Simulation summary

YTiGe in P4/nmm, (100) surface, ending in YTiGe over YTiGe; DFT (r2SCAN); direction-averaged surface stress (tensile positive) 1.4 N/m
L12 VRh$_{3}$, (110) face, a half-occupied layer of Rh termination above VRh; DFT (r2SCAN); direction-averaged surface stress (tensile positive) 1.1 N/m
Fe$_{3}$Co$_{4}$Ga in #123, (101) face, a half-occupied layer of Fe termination above 2 Co; DFT (r2SCAN); direction-averaged surface stress (tensile positive) 1.3 N/m
NpPd$_{2}$Si$_{2}$ in #139, (101) face, a half-occupied layer of Np termination above Pd; DFT (r2SCAN); direction-averaged surface stress (tensile positive) 0.8 N/m
In2Te in P-3m1, (01-11) surface, ending in In2Te over In2Te; r2SCAN+rVV10; direction-averaged surface stress (tensile positive) -0.2 N/m
Ni$_{4}$Au$_{2}$Si$_{7}$ in #12, (001) face, a half-occupied layer of Si termination above Au; DFT (r2SCAN); direction-averaged surface stress (tensile positive) 0.5 N/m
InMoO$_{4}$ in #164, (10$\bar{1}$2) face, O termination above O; r2SCAN+U; direction-averaged surface stress (tensile positive) 0.2 N/m
Hf$_{13}$S$_{24}$ in #2, (001) face, S (out of 4 S) termination above a half-occupied layer of Hf, 3 S (out of 4 S), 2 Hf, 4 S, 2 Hf, 4 S and 3 Hf; DFT (r2SCAN); direction-averaged surface stress (tensile positive) 0.2 N/m
Ba3Al2Ge2 in Immm, (011) surface, ending in half a plane of Ba over Ba and Ge; DFT (r2SCAN); direction-averaged surface stress (tensile positive) 0.7 N/m
platinum monoboride (PtB) in #139, (112) face, B termination above 2 Pt; DFT (r2SCAN); direction-averaged surface stress (tensile positive) 0.9 N/m
YCuS$_{2}$ in #62, (100) face, CuS termination above Y; DFT (r2SCAN); direction-averaged surface stress (tensile positive) -0.1 N/m
Gd$_{2}$OSe$_{2}$ in #62, (100) face, Se termination above Gd; DFT (r2SCAN); direction-averaged surface stress (tensile positive) -0.1 N/m
SrMg in #221, (110) face, SrMg termination above SrMg; DFT (r2SCAN); direction-averaged surface stress (tensile positive) 0.1 N/m
DyMoB$_{4}$ in #55, (211) face, DyMoB$_{4}$ termination above DyMoB$_{4}$; DFT (r2SCAN) (remark: 4f levels left out); direction-averaged surface stress (tensile positive) 2.1 N/m
ordered HgSe$_{0.25}$S$_{0.75}$ in #31, (010) face, Hg$_{2}$SeS termination above Hg$_{2}$S$_{2}$; r2SCAN+rVV10; direction-averaged surface stress (tensile positive) 0.4 N/m
full-Heusler Ru$_{2}$CrGe, (111) face, a half-occupied layer of Ge termination above Ru; DFT (r2SCAN); direction-averaged surface stress (tensile positive) 1.6 N/m
4H-germanium, (10$\bar{1}$0) face, Ge termination above 2 Ge; DFT (r2SCAN); direction-averaged surface stress (tensile positive) 0.3 N/m
Y$_{6}$RhTe$_{2}$ in #62, (101) face, Y termination above a half-occupied layer of Y, Rh, Y, Te and Y; r2SCAN+rVV10; direction-averaged surface stress (tensile positive) 0.5 N/m
Dy2Al3Si2 in C2/m, (001) surface, ending in half a plane of Al over Al and Dy; DFT (r2SCAN); direction-averaged surface stress (tensile positive) 0.3 N/m
cerium diantimonide (CeSb$_{2}$) in #64, (110) face, CeSb$_{2}$ termination above CeSb$_{2}$; r2SCAN+rVV10; direction-averaged surface stress (tensile positive) 0.5 N/m
TiPdSi in #62, (210) face, Si termination above Ti; DFT (r2SCAN); direction-averaged surface stress (tensile positive) 1.8 N/m
AgIn$_{3}$P$_{2}$Se$_{2}$ in #115, (001) face, a half-occupied layer of Ag termination above Se; r2SCAN+rVV10; direction-averaged surface stress (tensile positive) 0.1 N/m
TiAu$_{2}$ in #139, (101) face, a half-occupied layer of Ti termination above Au; DFT (r2SCAN); direction-averaged surface stress (tensile positive) 0.2 N/m
C$_{18}$H$_{20}$CuN$_{4}$O$_{6}$ in #2, (010) face, H termination above O (out of COH), N, H, C, CH (out of COH), CH, C and C; r2SCAN+rVV10; direction-averaged surface stress (tensile positive) 0.1 N/m